Simulation summary

1. hexagonal HfTa3N4 in #187: r²SCAN formation energy -1.35 eV/atom
2. trigonal Ca2MgC3P2 in #164: r²SCAN formation energy -0.73 eV/atom
3. orthorhombic CdBeGeO4 in #62: HSE06 formation energy -1.86 eV/atom
4. monoclinic LiAg2AuSi2P4 in #5: r²SCAN formation energy -0.25 eV/atom
5. hexagonal PrZn3P3 in #194: r²SCAN formation energy -0.72 eV/atom
6. SmInS3 in P21/m: HSE06+D3 formation energy -1.59 eV/atom
7. tetragonal CuZn2GaS4 in #82: r2SCAN+rVV10 formation energy -0.84 eV/atom
8. U2Ni2In in P4/mbm: r²SCAN formation energy -0.19 eV/atom